1. diamond cubic Si in Fd-3m, Al on Si's site next to Te on Si's site, charge +1, atom: Te with 3 Si at 2.60 Å and 1 Al at 2.69 Å, part of the defect: PBEsol ΔSCF on r2SCAN geometries (remark: such values missed their lab check, which had only other elements; one k-point can split like atoms by about 0.3 eV) Te 3d XPS chemical shift vs. Te on the Si site (q = +2) -0.51 eV